## amorphous InGaZnO4 with 6.9 OH per nm², reaction O-H* + O-Zr(C5H5)(NMe2)2* → (O)2Zr(C5H5)(NMe2)* + HNMe2 (later ligand exchange; following O-H* + ZrCp(NMe2)3 → O-Zr(C5H5)(NMe2)2* + HNMe2; the grafted Zr is bonded to two O of the surface), 1.16 nm² cell
r²SCAN+rVV10 results
remark: one patch of a glass that a learned potential made
ZPE contribution to the activation energy: -0.11 eV

## otherwise passivated Si(001)-(2×1):Cl surface, reaction C2H4(g) → C2H4* (addition to dangling bonds; one C atom bonds to each site) at the two atoms of one dimer (bare Si and bare Si), computational cell spanning 2.36 nm^2
r²SCAN+rVV10 results
vibrational zero-point contribution to the energy barrier from the adsorbed state: -0.01 eV
change in zero-point energy from the separated reactants to the transition state: 0.06 eV
ZPE correction to E_ads (before reaction): 0.07 eV
zero-point correction to the reaction energy (from the separated reactants to the product): 0.11 eV